First-principles data

Sc₃BrCl₂I₆ (space group Cm) | DFT-LDA (remark: doubtful: it includes the strain energy of another functional's geometry) | energy of mixing ΔE_mix (reference states: ScBrI₂ and ScClI₂, both in space group Cm) 0.061 meV atom⁻¹